First-principles data

compound	case	functional	remark	result
aminated m-HfO₂(001) with 3.8 bridging NH₂/nm² and 3.8 bridging OH/nm²	reaction MoO2Cl2 → MoO2Cl* + Cl*, in-plane cell area 1.06 nm²	optB88-vdW//r2SCAN+rVV10	r2SCAN+rVV10 missed its lab check on barriers; a lower path may exist; the slab has a lower form	activation barrier relative to the adsorbed state 0.72 eV; ETS − E(separated reactants) -0.96 eV
AlN(0001), with NH2 on three in four of the top Al atoms and NH3 on the rest, carrying the product of Ru(chd)(CO)3 → Ru(chd)(CO)2* + CO	reaction Ru(chd)(CO)2* + H2 → Ru(chd)(CO)2(H2) (which leaves the surface), in-plane cell area 1.00 nm²	rev-vdW-DF2//r2SCAN+rVV10	not checked against measurements; the gaseous product is hardly bound there; the polar slab has an unscreened field; the surface rearranged as it relaxed	adsorbed-product state energy with respect to the isolated reactants -0.10 eV
dried amorphous SiO₂ surface exposing strained Si sites (free OH density 1.4 nm⁻²)	reaction [C6H5N]H* + Hf(NMe2)4 → [C6H5N]Hf(NMe2)3* + HNMe2 (Hf(NMe2)4 = tetrakis(dimethylamido)hafnium) at a full inhibitor layer of aniline (bound by aniline → C6H6N* + H*; 1.4 per nm²), in-plane cell area 1.45 nm²	ωB97M-V//r2SCAN+rVV10	not checked against measurements; a higher saddle may lie on the way; an unconfirmed saddle; one patch of a glass that a learned potential made; the slab has a lower form	ETS − E(separated reactants) -0.57 eV; activation barrier relative to the adsorbed state 1.52 eV
molybdenum (110) surface with an ordered (2×1) oxygen adlayer in three-fold hollows at half-monolayer coverage	reaction MoO2Cl2 → MoO2Cl* + Cl*, surface cell area 1.12 nm², p = 10 Pa	transition-state theory on optB88-vdW//r2SCAN+rVV10	r2SCAN+rVV10 missed its lab check on sticking probabilities; a bond of the adsorbed molecule is much longer than in the gas; a lower path may exist; its electronic state is in doubt; other bonds change too; the path was followed in a higher electronic state	base-10 logarithm of the unimolecular rate constant from the adsorbed state in s⁻¹ at 250 °C 9.7
amorphous Al2O3 with 7.2 OH per nm²	reaction O-[C4H12NSi]* + WF6 → O-WF5* + [C4H12NSi]F at a full inhibitor layer of bis(dimethylamino)dimethylsilane (bound by SiMe2(NMe2)2 + H* → SiC4H12N* + C2H7N; 1.8 per nm²), 1.11 nm² cell, gas at 10 Pa	transition-state theory on rev-vdW-DF2//r2SCAN+rVV10	not checked against measurements; an unconfirmed saddle; one patch of a glass that a learned potential made; the slab has a lower form; with estimated vibrations	base-10 logarithm of the unimolecular rate constant from the adsorbed state in s⁻¹ at 400 °C 0.5
bare tungsten(110)	reaction HfCl4 → HfCl3* + Cl* at a full inhibitor layer of aniline (bound by aniline → C6H6N* + ½ H2; 2.7 per nm²), in-plane cell area 1.48 nm²	rev-vdW-DF2//r2SCAN+rVV10	not checked against measurements; from a constrained structure, not a true saddle; the top may be a constrained point on the way into the layer	ETS − E(separated reactants) -0.48 eV; increase in TS energy caused by the inhibitor, relative to the uninhibited surface, each at its best site 2.14 eV
clean (100) surface of TiN	reaction [C2H5S2]* + Ru(EtCp)2 → EtCp* + [C2H5S2]Ru(EtCp)* (Ru(EtCp)2 = bis(ethylcyclopentadienyl)ruthenium) at a full inhibitor layer of 1,2-ethanedithiol (bound by ethanedithiol → C2H5S2* + ½ H2; 3.4 per nm²), less one molecule per cell,, in-plane cell area 1.78 nm²	r2SCAN+rVV10	an unconfirmed saddle; other bonds change too; the reference layer relaxed to a lower form	reacting Ru-S distance at the transition state 2.99 Å; reacting C-Ti distance at the transition state 2.62 Å; shortest of the 5 reacting Ru–C distances at the transition state 2.35 Å; d(Ru–C)_TS, longest of 5 reacting pairs 2.89 Å
bare ruthenium(0001)	reaction C2F3O2* + H2 → CF3COOH + H* at a full inhibitor layer of CF3COOH (bound by CF3COOH → C2O2F3* + ½ H2; 6.3 per nm²), in-plane cell area 1.57 nm²	rev-vdW-DF2//r2SCAN+rVV10	r2SCAN+rVV10 missed its lab check on layers' densities and losses	activation barrier relative to the adsorbed state 0.88 eV; ETS − E(separated reactants) 0.42 eV; adsorbed-product state energy with respect to the isolated reactants -0.15 eV; reaction energy between isolated reactants and isolated products -0.09 eV; desorption energy E_des of the gas-phase product 0.06 eV
hydroxylated hexagonal La2O3(0001), with 10.0 OH per nm²	reaction O-H* + HfCp(NMe2)3 → O-Hf(NMe2)3* + CpH (HfCp(NMe2)3 = (cyclopentadienyl)tris(dimethylamido)hafnium), 1.20 nm² cell, gas at 10 Pa	transition-state theory on HSE06-D3(BJ)//r2SCAN+rVV10	r2SCAN+rVV10 missed its lab check on sticking probabilities; a lower path may exist; includes a rearrangement of the surface; other bonds change too; the slab has a lower form; the surface has many forms, and lower ones may exist; with estimated vibrations	log10 of net reaction events per site per second at 150 °C, disregarding competing reactions 3.9; log10 of net reaction events per site per second at 250 °C, disregarding competing reactions 2.4; log10 of net reaction events per site per second at 350 °C, disregarding competing reactions 1.2; log10 of net reaction events per site per second at 450 °C, disregarding competing reactions 0.2
a-Ta₂O₅/O-MoO₂(acac)* with 4.7 OH nm⁻², formed via O-H* + MoO₂(acac)2 → O-MoO₂(acac)* + Hacac	reaction MoO2(acac)* + H2 → MoHO(OH)(acac)*, in-plane cell area 1.27 nm²	r2SCAN+rVV10	one patch of a glass that a learned potential made; the precursor's own reaction is doubtful; the reference surface relaxed to a lower form; the slab has a lower form	net Bader charge of the reacting Mo atom at the TS 2.75 e; net Bader charge of the reacting O atom at the TS -0.95 e
bare platinum(111)	reaction Ru(tmm)(CO)3 → C7H5O3Ru* + H* (by C-H scission; Ru(tmm)(CO)3 = tricarbonyl(trimethylenemethane)ruthenium) at a full inhibitor layer of acetic acid (bound by AcOH → C2H3O2* + ½ H2; 7.2 per nm²), surface cell area 1.67 nm², p = 10 Pa	transition-state theory on rev-vdW-DF2//r2SCAN+rVV10	not checked against measurements; a structure isn't fully relaxed; an inhibitor lifts off the surface, over an unknown barrier; from a constrained structure, not a true saddle; includes a rearrangement of the surface; other bonds change too; the inhibitors move aside, over an unknown barrier; with estimated vibrations	base-10 logarithm of the unimolecular rate constant from the adsorbed state in s⁻¹ at 250 °C -24.6
w-CoO(0001) with a bridging OH density of 5.7 × 10¹⁴ cm⁻² (Co native oxide model)	reaction O-[C3H9Si]* + HfCl4 → O-HfCl3* + [C3H9Si]Cl at a full inhibitor layer of (dimethylamino)trimethylsilane (bound by SiMe3(NMe2) + H* → SiC3H9* + C2H7N; 2.8 per nm²), surface cell area 1.40 nm², p = 10 Pa	transition-state theory on optB88-vdW//r2SCAN+rVV10	not checked against measurements; this method nearly closes the oxide's gap; with estimated vibrations	Arrhenius activation energy Ea with the adsorbed state as initial state, T = 250 °C 1.35 eV; base-10 logarithm of the unimolecular rate constant from the adsorbed state in s⁻¹ at 250 °C -2.9; log10 of the reactive sticking probability at 250 °C -16.2